Simulation summary

At the PBEsol level, Fe₂LaSrO₆ (P4/mmm, No. 123) ([001] axis strained uniaxially by -1%) shows a magnetic moment of 0.63 μ_B/atom. According to r2SCAN, La2ScFeO6 (R-3) (at 10 GPa) (remark: doubtful: the run may have ended in a false, metastable or unconverged electronic or spin state) has a magnetic moment of 0.10 μ_B/atom. According to PBE, Sn₃Ni₈Sr₂K (Pnnm, No. 58) has a magnetic moment of 0.00 μ_B/atom. At the LDA level, CrBO₃ (R-3c, No. 167) shows a magnetic moment of 0.00 μ_B/atom. According to PBE, CrSb (F-43m) (at 10 GPa) has a magnetic moment of 1.50 μ_B/atom. At the r2SCAN level, Al₇Cu₃Co₄ (P3m1, No. 156) ([11-20] axis strained uniaxially by +1.6%) shows a magnetic moment of 0.31 μ_B/atom. According to WC, Ni₃Co₃FeMn (R-3m, No. 166) has a magnetic moment of 1.35 μ_B/atom. At the PW91 level, Mn (Im-3m) (remark: not the ground state) shows a magnetic moment of 0.86 μ_B/atom.